| crystal | space group | system | functional | remark | result |
|---|---|---|---|---|---|
| PtAg3 | Pm-3m | Bi replacing Ag (BiAg), substitution level 1/24 | WC | - | density of states within about 0.4 eV of the Fermi level 0.282 states/eV per atom |
| Mg2YPt9 | P4/mmm | Sn substituting for Mg, 1 in 4 | BLYP | - | density of states within about 0.4 eV of the Fermi level 0.704 states/eV per atom |
| Mg2Pd8Zn | Cmmm | - | HSE06 | - | density of states within about 0.4 eV of the Fermi level 0.531 states/eV per atom |
| YIrBi | P31m | - | vdW-DF3-opt1 | - | density of states within about 0.4 eV of the Fermi level 0.513 states/eV per atom |
| ordered Zr0.25Ti1.75O | P3m1 | - | r2SCAN | - | density of states within about 0.4 eV of the Fermi level 0.369 states/eV per atom; energy of mixing from Ti2O and Zr2O in the P-3m1 structure 32.08 meV/atom |
| Ta2NbW3C6 | Cm | Mo replacing W (MoW) (site 2 of 3), substitution level 1/6 | LDA | - | density of states within about 0.4 eV of the Fermi level 0.514 states/eV per atom |
| TaWSe2Te2 | P3m1 | neutral Se-on-Te antisite (site 4 of 4), 36-atom cell | SCAN+rVV10 | - | density of states within about 0.4 eV of the Fermi level 0.407 states/eV per atom |
| CsCl-type RhIn | Pm-3m | Sn replacing In (SnIn), substitution level 1/16 | r2SCAN+SOC | - | density of states within about 0.4 eV of the Fermi level 0.511 states/eV per atom |
| Nb4SbSe8 | F-43m | - | optB88-vdW | - | density of states within about 0.4 eV of the Fermi level 0.660 states/eV per atom |
| Co5PdNi6 | Cmmm | neutral Co vacancy (site 1 of 3), 36-atom cell | r2SCAN+rVV10 | - | density of states within about 0.4 eV of the Fermi level 0.904 states/eV per atom; spin polarisation near the Fermi level -70.69 %; net spin moment of the cell 41.01 μB; largest spin moment on one atom 2.100 μB |
| ScTi2Pt9 | P4/mmm | neutral B in an interstitial position (B_i), supercell size: 24 atoms | r2SCAN | - | density of states within about 0.4 eV of the Fermi level 0.702 states/eV per atom |
| Au4Ag7 | P-6m2 | neutral Au vacancy defect (VAu) (10-fold site), supercell size: 33 atoms | r2SCAN | - | density of states within about 0.4 eV of the Fermi level 0.266 states/eV per atom |
| Re4Al11 | P-1 | neutral C interstitial, 30-atom cell | PBEsol | - | density of states within about 0.4 eV of the Fermi level 0.290 states/eV per atom |
| TaTi7Si7Ge | Pm | neutral Si vacancy defect (VSi) (site 1 of 7), supercell size: 32 atoms | MVS | - | density of states within about 0.4 eV of the Fermi level 0.601 states/eV per atom |
| Mg2TiIn3S8 | R-3m | Bi replacing Mg (BiMg), substitution level 1/4 | r2SCAN | - | density of states within about 0.4 eV of the Fermi level 0.214 states/eV per atom; spin polarisation near the Fermi level 61.60 %; net spin moment of the cell 2.82 μB; largest spin moment on one atom 0.977 μB |
| Ta5V5Ge6 | Amm2 | Ga replacing Ge (Ga_Ge) (site 2 of 4), substitution level 1/12 | PBEsol | - | density of states within about 0.4 eV of the Fermi level 0.683 states/eV per atom |
| Ir3Rh15Al17Ga | Cm | - | LDA | - | density of states within about 0.4 eV of the Fermi level 0.364 states/eV per atom |
| La2Ir4AlSn3 | P-4m2 | neutral Al-on-Sn antisite (AlSn) (4-fold site), supercell size: 30 atoms | PBEsol | - | density of states within about 0.4 eV of the Fermi level 0.602 states/eV per atom |
| FeNi2GeO6 | R3 | - | r2SCAN | doubtful | density of states within about 0.4 eV of the Fermi level 0.241 states/eV per atom; spin polarisation near the Fermi level 98.77 % |
| Y8GaGe3Te4 | R-3m | Si substituting for Ge, 1 in 6 | HISS | - | density of states within about 0.4 eV of the Fermi level 0.285 states/eV per atom |
| InGa4PN3Sb | Cm | - | PBEsol | - | density of states within about 0.4 eV of the Fermi level 0.149 states/eV per atom |
| ZrFe3B2 | P6/mmm | - | r2SCAN+rVV10 | - | density of states within about 0.4 eV of the Fermi level 0.565 states/eV per atom; spin polarisation near the Fermi level -37.11 %; largest spin moment on one atom 1.735 μB |
| MgHf4S8 | C2/m | N replacing S (NS) (site 2 of 3), substitution level 1/16 | PBEsol | - | density of states within about 0.4 eV of the Fermi level 0.292 states/eV per atom |
| BaPtBi3 | P1 | La substituting for Ba, 1 in 6 | r2SCAN | - | density of states within about 0.4 eV of the Fermi level 0.468 states/eV per atom |
| YIrAsO | P4/nmm | - | vdW-DF2 | - | density of states within about 0.4 eV of the Fermi level 0.387 states/eV per atom |
| ZrIr2Cu | P4/mmm | neutral Cu vacancy defect (VCu), supercell size: 32 atoms | r2SCAN+SOC | - | density of states within about 0.4 eV of the Fermi level 0.716 states/eV per atom |
| Zr3GaO | Cmcm | neutral Ga vacancy defect (VGa), supercell size: 30 atoms | MS-PBEl | - | density of states within about 0.4 eV of the Fermi level 0.620 states/eV per atom |
| HfTiMoCo | F-43m | Fe replacing Co (FeCo), substitution level 1/8 | BEEF-vdW | - | density of states within about 0.4 eV of the Fermi level 0.910 states/eV per atom; spin polarisation near the Fermi level -12.08 %; largest spin moment on one atom 1.906 μB |
| Nb2S | C2/m | - | HSE06 | - | density of states within about 0.4 eV of the Fermi level 0.440 states/eV per atom |
| MgLa2Pt3Zn4 | C222 | - | r2SCAN+SOC | - | density of states within about 0.4 eV of the Fermi level 0.498 states/eV per atom |
| Pt5Se6Te4 | P3m1 | Cl substituting for Se (site 4 of 6), 1 in 18 | MS1 | - | density of states within about 0.4 eV of the Fermi level 0.318 states/eV per atom |
| Pt8Au | I4/mmm | neutral Pt vacancy (next to 2 Au and 10 Pt), 27-atom cell | r2SCAN | - | density of states within about 0.4 eV of the Fermi level 1.348 states/eV per atom |